Computed values

r2SCAN+DMFT at 600 K with a fixed double counting, paramagnetic run on tetragonal Co-Ni-Be compound CoNi3Be4 (I4/mmm) finished: energy gap from paramagnetic DMFT = 0.0 eV, DMFT mass renormalization = 1.21, γ_DMFT per f.u. = 3.6 mJ/(mol K²), max. local √⟨m_z²⟩ (DMFT) = 1.23 μB, largest long-lived local moment along one axis in paramagnetic DMFT = 0.04 μB
PBEsol+DMFT at 600 K with a fixed double counting, paramagnetic run on hexagonal Ge2VN4 (P63/mmc), double counting: fixed, bands: pbesol, kelvin: 600 finished: energy gap from paramagnetic DMFT = 0.0 eV, DMFT mass renormalization = 2.04, γ_DMFT per f.u. = 25.3 mJ/(mol K²), largest long-lived local moment along one axis in paramagnetic DMFT = 0.62 μB, max. local √⟨m_z²⟩ (DMFT) = 1.72 μB
r2SCAN+DMFT at 600 K with a fixed double counting, paramagnetic run on tetragonal Fe-Cu-Al compound Fe7CuAl14 (P4/mmm), double counting: fixed, bands: r2scan, kelvin: 600 finished: energy gap from paramagnetic DMFT = 0.0 eV, DMFT mass renormalization = 1.16, γ_DMFT per f.u. = 4.3 mJ/(mol K²), largest long-lived local moment along one axis in paramagnetic DMFT = 0.08 μB, max. local √⟨m_z²⟩ (DMFT) = 1.54 μB
PBEsol+DMFT at 600 K with a fixed double counting, paramagnetic run on Ti2Mn2FeAl (Cmcm), double counting: fixed, bands: pbesol, kelvin: 600 finished: energy gap from paramagnetic DMFT = 0.0 eV, DMFT mass renormalization = 2.48, γ_DMFT per f.u. = 57.5 mJ/(mol K²), largest long-lived local moment along one axis in paramagnetic DMFT = 1.39 μB, max. local √⟨m_z²⟩ (DMFT) = 2.46 μB
r2SCAN+DMFT at 600 K with J = 0.28 eV and a fixed double counting, paramagnetic run on hexagonal titanium telluride (TiTe) (P63/mmc), j: 0.28, double counting: fixed, bands: r2scan, kelvin: 600 finished: energy gap from paramagnetic DMFT = 0.0 eV, largest long-lived local moment along one axis in paramagnetic DMFT = 0.48 μB, max. local √⟨m_z²⟩ (DMFT) = 1.62 μB
PBEsol+DMFT at 600 K with a fixed double counting, paramagnetic run on cubic Ni-Pt compound Ni2Pt3 (P4132), double counting: fixed, bands: pbesol, kelvin: 600 finished: energy gap from paramagnetic DMFT = 0.0 eV, DMFT mass renormalization = 1.72, γ_DMFT per f.u. = 58.4 mJ/(mol K²), largest long-lived local moment along one axis in paramagnetic DMFT = 0.41 μB, max. local √⟨m_z²⟩ (DMFT) = 1.06 μB
r2SCAN+DMFT at 600 K with a fixed double counting, paramagnetic run on cubic chromium aluminum carbide (Cr3AlC) (Pm-3m), double counting: fixed, bands: r2scan, kelvin: 600 finished: energy gap from paramagnetic DMFT = 0.0 eV, largest long-lived local moment along one axis in paramagnetic DMFT = 0.78 μB, max. local √⟨m_z²⟩ (DMFT) = 2.15 μB
r2SCAN+DMFT at 600 K with a fixed double counting, paramagnetic run on orthorhombic titanium manganese boride (TiMnB4) (Pbam), double counting: fixed, bands: r2scan, kelvin: 600 finished: energy gap from paramagnetic DMFT = 0.0 eV, DMFT mass renormalization = 1.40, γ_DMFT per f.u. = 6.7 mJ/(mol K²), long-time local moment from DMFT = 0.41 μB, max. local √⟨m_z²⟩ (DMFT) = 1.88 μB